PBEsol run on NiTa2 [Fm-3m, cubic] finished: E_form = 0.35 eV atom⁻¹
rSCAN run on BeAu4O6 [R-3m, rhombohedral], lattice fixed to that of BeCu4O6 (remark: doubtful) finished: mean density of states in a window of roughly ±0.4 eV centred on EF = 0.363 states/eV per atom